First-principles data

the reaction MoH2Cp2(g) + 4 CH3OH(g) → Mo(s) + 5 C2H4(g) + 4 HCHO(g) | optB88-vdW//rev-vdW-DF2 (remark: this method missed its lab check, putting depositions too far uphill) | electronic contribution to the reaction energy 4.25 eV | Gibbs free energy of reaction at 200 °C and 1 bar partial pressure of each gas 0.61 eV | Gibbs free energy of reaction at 300 °C and 1 bar partial pressure of each gas -0.05 eV | Gibbs free energy of reaction at 400 °C and 1 bar partial pressure of each gas -0.71 eV
reaction Cu(hfac)2(g) + 2 Al(C2H5)3(g) → CuAl2(s) + 3/2 CF3CHCHC(CF3)O(g) + 6 C2H4(g) + HCHO(g) + 3/2 CO(g) + 3 HF(g), hfac: hexafluoroacetylacetonate | r2SCAN+rVV10//rev-vdW-DF2 (remark: this method missed its lab check, putting depositions too far uphill) | electronic contribution to the reaction energy 6.32 eV | Gibbs free energy of reaction at 200 °C and 1 bar partial pressure of each gas -1.51 eV | Gibbs free energy of reaction at 300 °C and 1 bar partial pressure of each gas -3.00 eV | Gibbs free energy of reaction at 400 °C and 1 bar partial pressure of each gas -4.47 eV
reaction 5/2 Mo(s) + HCHO(g) → Mo2C(s) + 1/2 MoO2(s) + H2(g) | r2SCAN+rVV10//rev-vdW-DF2 (remark: not checked against measurements) | electronic contribution to the reaction energy -2.65 eV | Gibbs free energy of reaction at 200 °C and 1 bar partial pressure of each gas -2.51 eV | Gibbs free energy of reaction at 300 °C and 1 bar partial pressure of each gas -2.45 eV | Gibbs free energy of reaction at 400 °C and 1 bar partial pressure of each gas -2.39 eV
reaction 2 Co(EtCp)2(g) + 1/2 Si2Cl6(g) → Co2Si(s) + 23/6 cyclo[C(CHCH3)CHCHCHCH](g) + 7/12 C2H4(g) + 3 HCl(g) | rev-vdW-DF2 (remark: this method missed its lab check, putting depositions too far uphill) | electronic contribution to the reaction energy 4.87 eV | Gibbs free energy of reaction at 200 °C and 1 bar partial pressure of each gas 0.67 eV | Gibbs free energy of reaction at 300 °C and 1 bar partial pressure of each gas -0.10 eV | Gibbs free energy of reaction at 400 °C and 1 bar partial pressure of each gas -0.86 eV
reaction Mo((CH3)3CN)2(N(CH3)2)2(g) + 4 SiH3Cl(g) → MoSi2(s) + (CH3)3CNH2(g) + CH3C(CH2)CH3(g) + 2 CH3NCH2(g) + 2 SiCl2(g) + 5 H2(g) + NH3(g) | RPBE//rev-vdW-DF2 (remark: this method missed its lab check, putting depositions too far uphill) | electronic contribution to the reaction energy 1.82 eV | Gibbs free energy of reaction at 200 °C and 1 bar partial pressure of each gas -2.99 eV | Gibbs free energy of reaction at 300 °C and 1 bar partial pressure of each gas -3.92 eV | Gibbs free energy of reaction at 400 °C and 1 bar partial pressure of each gas -4.86 eV
reaction Ru(C6H6)(chd)(g) → Ru(s) + chd(g) + C6H6(g), chd: 1,3-cyclohexadiene | RPBE//rev-vdW-DF2 (remark: this method missed its lab check, putting depositions too far uphill) | electronic contribution to the reaction energy -1.07 eV | Gibbs free energy of reaction at 200 °C and 1 bar partial pressure of each gas -1.87 eV | Gibbs free energy of reaction at 300 °C and 1 bar partial pressure of each gas -2.03 eV | Gibbs free energy of reaction at 400 °C and 1 bar partial pressure of each gas -2.18 eV
reaction Ru(CO)5(g) + 2 [Al(CH3)2Cl]2(g) → RuAl2(s) + 2 Al(CH3)Cl2(g) + 5 CO(g) + 6 CH3(g) | RPBE//rev-vdW-DF2 (remark: this method missed its lab check, putting depositions too far uphill) | electronic contribution to the reaction energy 13.37 eV | Gibbs free energy of reaction at 200 °C and 1 bar partial pressure of each gas 5.63 eV | Gibbs free energy of reaction at 300 °C and 1 bar partial pressure of each gas 4.21 eV | Gibbs free energy of reaction at 400 °C and 1 bar partial pressure of each gas 2.81 eV
reaction Rh(cod)Cp(g) + 26 H2O(g) → Rh(s) + 13 CO2(g) + 69/2 H2(g), cod: 1,5-cyclooctadiene | RPBE//rev-vdW-DF2 (remark: this method missed its lab check, putting depositions too far uphill) | electronic contribution to the reaction energy 10.41 eV | Gibbs free energy of reaction at 200 °C and 1 bar partial pressure of each gas -6.31 eV | Gibbs free energy of reaction at 300 °C and 1 bar partial pressure of each gas -8.53 eV | Gibbs free energy of reaction at 400 °C and 1 bar partial pressure of each gas -10.84 eV
the reaction 20 Mo(s) + Mo(PF3)6(g) → 6 Mo3P(s) + 3 MoF6(g) | optB88-vdW//rev-vdW-DF2 (remark: this method missed its lab check, putting depositions too far uphill) | electronic contribution to the reaction energy -1.92 eV | Gibbs free energy of reaction at 200 °C and 1 bar partial pressure of each gas -3.71 eV | Gibbs free energy of reaction at 300 °C and 1 bar partial pressure of each gas -4.01 eV | Gibbs free energy of reaction at 400 °C and 1 bar partial pressure of each gas -4.32 eV
reaction Ir(MeCp)(chd)(g) + 9/2 CH3CH2OH(g) → Ir(s) + 9/2 CH3CHO(g) + 6 C2H4(g), chd: 1,3-cyclohexadiene | RPBE//rev-vdW-DF2 (remark: this method missed its lab check, putting depositions too far uphill) | electronic contribution to the reaction energy 3.01 eV | Gibbs free energy of reaction at 200 °C and 1 bar partial pressure of each gas -1.93 eV | Gibbs free energy of reaction at 300 °C and 1 bar partial pressure of each gas -2.81 eV | Gibbs free energy of reaction at 400 °C and 1 bar partial pressure of each gas -3.69 eV
reaction 17/4 NbSi2(s) + Nb(N(CH3)2)5(g) → 5/4 Si3N4(s) + 21/4 NbC(s) + 19/4 SiC(s) + 15 H2(g) | RPBE//rev-vdW-DF2 (remark: this method missed its lab check, putting depositions too far uphill) | electronic contribution to the reaction energy -3.12 eV | Gibbs free energy of reaction at 200 °C and 1 bar partial pressure of each gas -13.63 eV | Gibbs free energy of reaction at 300 °C and 1 bar partial pressure of each gas -15.13 eV | Gibbs free energy of reaction at 400 °C and 1 bar partial pressure of each gas -16.67 eV
the reaction Co(tmeda)Cl2(g) + 6 SiHCl3(g) → CoSi(s) + tmeda(g) + 5 SiCl4(g) + 3 H2(g), tmeda: tetramethylethylenediamine | r2SCAN+rVV10//rev-vdW-DF2 (remark: this method missed its lab check, putting depositions too far uphill) | electronic contribution to the reaction energy -1.12 eV | Gibbs free energy of reaction at 200 °C and 1 bar partial pressure of each gas -1.90 eV | Gibbs free energy of reaction at 300 °C and 1 bar partial pressure of each gas -2.02 eV | Gibbs free energy of reaction at 400 °C and 1 bar partial pressure of each gas -2.14 eV